{"compound": "the product complex of the gas-phase ligand exchange Ta(CH3O)5 + Zn(C2H5)2 → Ta(C2H5)(CH3O)4 + Zn(C2H5)(CH3O)", "system": "singlet", "method": "PBE0-D3(BJ)//ωB97X-D3(BJ)", "remark": "not checked against measurements", "enthalpy minus the summed enthalpies of the isolated reactants, all at 298 K [kJ/mol]": -63.4}
{"compound": "TaSi₂", "space_group": "P6₂22, No. 180", "system": "chlorine trapped by the silicon vacancy, Cl adjacent to 5 Ta and 7 Si", "method": "DFT (r2SCAN)", "shortest chlorine-tantalum distance [Å]": 2.59, "shortest chlorine-silicon distance [Å]": 2.71, "off-centre distance of chlorine from the closest ideal silicon site (vacated) [Å]": 0.11}
{"compound": "amorphous InGaZnO4 (cooled at 3 K/ps)", "system": "O atom (bonded to 1 In, 2 Ga and 1 Zn; 3.28 Å from the defect) at an O vacancy with one H 2.2 Å away (charge -1; as H on metal; the missing O was bonded to 2 Ga and 1 Zn; the metals nearest to the vacant site are Ga at 1.6 Å, Ga at 1.6 Å, Zn at 2.1 Å, Ga at 3.2 Å and Zn at 3.4 Å)", "method": "HSE06 on r2SCAN geometries", "remark": "such values missed their lab check; a learned potential made the glass; metals trap two of the electrons, and in HSE06 such forms are almost never as stable as charge +1", "oxygen-17 quadrupolar coupling C_Q [MHz]": 3.67}
{"compound": "Pt₂Si", "space_group": "I4/mmm, No. 139", "system": "free-standing wire, 0.46 nm across and running along [110],, 6 atoms/cell, cell formula Pt₄Si₂, 300 K, I ∥ wire axis", "method": "RPBE on rescaled r2SCAN geometries", "remark": "not checked against measurements; partly reconstructed from the ideal cut", "Sharvin conductance [G₀]": 2.02, "ballistic conductance normalised to cross-sectional area [×10¹⁵ S/m²]": 0.920, "ballistic conductance per unit area normalised by its bulk value": 1.73, "(σ/τ)/(σ/τ)_bulk at equal constant τ": 2.07}
{"compound": "IrO₂", "space_group": "P4₂/mnm, No. 136", "system": "interstitial sulfur atom, lowest-energy site, kick-out configuration with S on the O site, S coordinated by 1 O, host O displaced from lattice sites, S from H₂S releasing H₂", "method": "PBEsol on rescaled r2SCAN geometries", "remark": "not checked against measurements", "solution energy without ZPE correction [eV]": 4.27, "solution energy with zero-point vibrational energy (ZPVE) evaluated at the r2SCAN level [eV]": 4.24}
{"compound": "a-In-Zn-O (cation ratio In:Zn = 2:1)", "system": "O atom (bonded to 1 In and 2 Zn; 3.46 Å from the defect) at an O vacancy holding one H (charge +1; as H on metal; the missing O was bonded to 3 In and 1 Zn; nearest metals In at 2.0 Å, Zn at 2.2 Å, In at 2.2 Å, In at 2.7 Å and Zn at 3.3 Å)", "method": "DFT (r2SCAN)", "remark": "such values missed their lab check; a learned potential made the glass", "oxygen-17 quadrupolar coupling C_Q [MHz]": 2.35, "asymmetry ηQ of the quadrupole coupling tensor": 0.44}
{"compound": "wurtzite AlN", "space_group": "P63mc", "system": "interstitial Al, net spin 0 μB at charge +3 and 1 μB at charge +2, in a metastable form at charge +2", "method": "hybrid DFT (HSE06)", "remark": "one charge is never the lowest (negative U); such values missed their lab check", "E_rel (q = +3, from the q = +2 geometry) [eV]": 1.72}
{"compound": "a-In-Zn-O (cation ratio In:Zn = 1:2)", "system": "Zn atom (neighbours O at 1.89, 1.92, 1.99 and 2.03 Å; nearest metal Zn at 2.68 Å; 2.38 Å from the defect) at interstitial H (charge +1; as a hydroxyl; nearest metals Zn at 2.4 Å, Zn at 2.4 Å, Zn at 2.5 Å, Zn at 2.6 Å and In at 2.6 Å)", "method": "DFT (r2SCAN)", "remark": "not checked against measurements; a learned potential made the glass; without the cell's charged background, about 0.2 eV higher per unit of positive charge; with the core hole its sign may differ", "initial-state contribution to the Zn 1s binding energy shift from the average over Zn atoms in the defect-free film [eV]": 0.47, "Zn 1s binding energy shift without final-state effects, relative to the same atom in the absence of the defect [eV]": 0.41}
{"compound": "V_O near the a-La₂O₃/a-HfO₂ interface", "system": "2.3 Å into the amorphous La2O3 from interface 1, total charge +1, reaction: H in the O vacancy → the vacancy + H on a nearby anion", "method": "DFT (r2SCAN)", "remark": "one path at one site in one model; only H's modes are counted; not checked against measurements", "forward-barrier shift from zero-point motion with hydrogen [eV]": -0.022, "change in forward barrier height due to zero-point energy, deuterated [eV]": -0.016, "ΔZPE of the reverse barrier with hydrogen [eV]": -0.142, "zero-point energy correction to the reverse barrier for deuterium [eV]": -0.100, "change in reaction energy due to zero-point energy, for hydrogen [eV]": 0.120, "ZPE(final state) − ZPE(initial state), D isotope [eV]": 0.085}
{"compound": "GaAs(110) + 4.4 Br/nm² (adsorbed on the bare surface)", "system": "reaction Br(g) → Br(surface), A = 1.35 nm² per surface cell", "method": "HSE06//r2SCAN+rVV10", "remark": "r2SCAN+rVV10 missed its lab check on metals; a rebuilt layer, which a real surface needn't reach", "average ΔE of reaction over the coverage range from zero to the present coverage [eV]": -2.56}
{"compound": "amorphous SiO₂ with 4.1 OH/nm²", "system": "band of the Si-O stretch of OH bonded to Hf and Si (one mode per cell) at the reacting site before the step (O)2HfCl2* + H2O → (O)2HfCl(OH)* + HCl (earlier: HfCl4 binds at O-H and loses Cl as HCl, then the grafted group loses Cl as HCl to another O-H), A_cell = 1.5 nm²", "method": "DFT (PBEsol)", "remark": "such values missed their lab check in r2SCAN+rVV10; one small patch, and a learned potential made the glass", "harmonic frequency [cm^-1]": 794}
{"compound": "Li interstitial in a-GeS₂", "system": "+1 charge state, average over supercells", "method": "r2SCAN+rVV10 on r2SCAN geometries", "remark": "not checked against measurements; a learned potential made the glass; the guest binds to a flaw of the glass in some cells", "barrier to diffuse 10 Å from its lowest-energy site [eV]": 0.37}
{"compound": "free-standing (101) slab of nonpolar orthorhombic (Pbcn) Hf₀.₅Zr₀.₅O₂ with 8 cation layers", "system": "orientation given in the axes of a 4.9 × 5.7 × 5.2 Å cell, Hf planes alternating with Zr planes, 2 H₂O per surface, in-plane cell area 41 Å²", "method": "r2SCAN+rVV10", "remark": "not checked against measurements; it may have no barrier to the lower form; only metastable", "tensile surface stress along the 5.69 Å in-plane lattice vector (compression negative) [N/m]": 3.05, "tension-positive surface stress at right angles to the cell's 5.69 Å side [N/m]": 1.00, "absolute in-plane shear surface stress parallel to the 5.69 Å cell edge [N/m]": 1.12}
{"compound": "Ir(EtCp)(CO)2 adsorbed on Ir(111) precovered with 5.6 NH per nm²", "system": "lateral cell area: 1.61 nm²", "method": "rev-vdW-DF2", "remark": "the layer rearranges into a higher form than its reference, and a lower one may exist; an adsorbate's ring lies on the surface, and has nearly left its metal; the layer has a lower arrangement that the search missed; the search may have missed a lower arrangement of the layer", "Bader net charge Q_ads [e]": -0.54, "adsorbate-induced work function change [eV]": 0.30, "upper end of the adsorbate's harmonic vibrational spectrum [cm^-1]": 3012}
{"compound": "NiAl", "space_group": "Pm3̄m, No. 221", "system": "under uniaxial strain perpendicular to (110), in-plane lattice parameters fixed", "method": "RPBE", "true stress at 1.2% elongation [GPa]": 3.10, "true stress at 3% elongation [GPa]": 7.30, "true stress at 6% elongation [GPa]": 13.1, "true stress at 9% elongation [GPa]": 17.5}
{"compound": "Ga₂O₃ in the amorphous phase", "system": "O atom (bonded to 3 Ga; 3.90 Å from the defect) at interstitial H (charge -1; as H on metal; nearest metals Ga at 1.6 Å, Ga at 1.8 Å, Ga at 3.3 Å, Ga at 3.3 Å and Ga at 3.4 Å)", "method": "HSE06 on r2SCAN geometries", "remark": "such values missed their lab check; a learned potential made the glass; usually not the lowest form at this charge", "oxygen-17 quadrupolar coupling C_Q [MHz]": 6.10}